Simulation summary

fcc Cu(110) on a sillenite-type Bi12SiO20(110) substrate by r2SCAN+rVV10 (remark: this method failed a lab check: work of separation) => work of separation 1.08 J m⁻²
ML α-In2Se3 (tetrahedral In down) contacted by Cu(110) by r2SCAN+rVV10 => work of adhesion W_adh for rigid separation 0.904 J m⁻², sheet-to-surface distance 2.308 Å, WF of the contact 4.484 eV, change in vacuum level upon adsorption of the 2D material 1.035 eV